First-principles data

[SevenNet-l3i5 (machine-learned potential)] Na4LiI5 (R-3m, rhombohedral), ε_biax = +2% in the (11-20) plane: strain energy per atom = 2.238 meV per atom, average in-plane normal stress (+ tensile, − compressive) = 0.523 GPa
[r2SCAN] Ir2BiAsS2 (P2_1, monoclinic): effective mass of electrons = 0.64 m₀
[evGW@r2SCAN] C6H9FO4 (P212121), at 6 GPa: computed band gap = 8.46 eV
[PET-MAD-S 1.6 (machine-learned potential)] Y2TaNbPb2 (P-4m2, tetragonal): elastic stiffness constant C11 = 92.06 GPa, elastic stiffness constant C12 = 99.79 GPa, elastic stiffness constant C13 = 41.10 GPa, elastic stiffness constant C33 = 154.1 GPa, elastic stiffness constant C44 = 38.40 GPa
[PBEsol+SOC] UHg2 (P6/mmm, hexagonal): net spin moment = 0.97 μB per atom
[LDA] MgNbPt2 (P4/mmm) (remark: doubtful): average Fermi velocity = 5.728 10⁵ m/s
[r2SCAN] Li4Sr4As3P (Pm, monoclinic): hole effective mass mh* harmonically averaged over directions = 0.358 m₀
[r2SCAN] MnPt2Ga (Fm-3m, cubic): mean density of states in a window of roughly ±0.2 eV centred on EF = 0.447 states/eV per atom, average Fermi velocity = 7.546 10⁵ m/s, spin polarisation in the vicinity of the Fermi level = -16.92 %, largest on-site spin moment = 4.031 μB
[LAK] CuAu-I ordered InGaAs2: mean atomic volume = 26.8 Å³ per atom
[rigid-ion Morse (force field)] Ba2SrTi3O9 (Amm2, orthorhombic) (remark: doubtful): mean atomic volume = 12.6 Å³ per atom
[HSE06+D3] C6F4I2 (P2_1/c, monoclinic), ε_biax = +2% in the (001) plane: maximum first-shell bond length around fluorine = 1.338 Å
[rVV10] AgPbOBr (P4/nmm), at 2 GPa: mean atomic volume = 24.8 Å³ per atom
[PET-OMAD-S (machine-learned potential)] CaLiSb2 (I4/mmm, tetragonal) (remark: doubtful: it relaxed to a cell whose proportions differ from the given one's by over 8%): E_f = -0.63 eV atom⁻¹
[r2SCAN] MnPtCu2 (P4/mmm, tetragonal): mean atomic volume = 13.3 Å³ per atom
[PBEsol] GaAl4Sb5 (I-4m2): elastic stiffness constant C13 = 39.89 GPa, elastic stiffness constant C33 = 80.36 GPa, elastic stiffness constant C44 = 37.12 GPa, νH = 0.269, Vickers hardness (empirical model) = 4.421 GPa, longitudinal wave speed cL in a polycrystal = 4.548 km s⁻¹
[WC] CaSb2O4 (I4/mmm, tetragonal): computed band gap = 1.36 eV
[r2SCAN] Na2LiSbSe4 (I-4, tetragonal), in the unit cell of Na2LiPSe4: onset of the high-absorption region (α ≥ 10/μm) = 2.383 eV, reflectance at 589 nm = 24.80 %, n(589 nm) = 2.982, Im(ñ) at 589 nm = 0.069, n(193 nm) = 1.887, Im(ñ) at 193 nm = 1.400
[PET-OMat-S (machine-learned potential)] HfFeNiSi2 (I-4m2, tetragonal) (remark: without LO-TO splitting): maximum zone-center phonon frequency (no LO-TO splitting) = 510 cm-1
[PET-OMat-S (machine-learned potential)] Ta5Cr4 (I4/mmm, tetragonal): elastic stiffness constant C44 = 48.51 GPa, νH = 0.369, longitudinal wave speed cL in a polycrystal = 4.628 km s⁻¹, polycrystalline shear wave velocity = 2.109 km s⁻¹, Debye temperature from elastic constants = 284.9 K
[BEEF-vdW] Zr2SnSSe5 (Cm, monoclinic): E_f = -0.99 eV atom⁻¹
[r2SCAN] Ba2Ag2SnSe4S (Cm, monoclinic) (remark: doubtful: it includes the strain energy of another functional's geometry): E_f = -1.12 eV atom⁻¹
[r2SCAN] PaRu2In (Fm-3m, cubic): computed band gap = 0.00 eV
[PBEsol] Mo4Ir3Ni3 (P3m1): mean atomic volume = 13.7 Å³ per atom
[PBEsol+DMFT] V2NiAl2B2 (Cmmm, orthorhombic), ε_biax = -3% in the (001) plane: largest paramagnetic-state d-shell local moment at long times = 0.248 μB, largest equal-time local magnetic moment of any d shell = 1.819 μB, mass enhancement m*/m = 1.248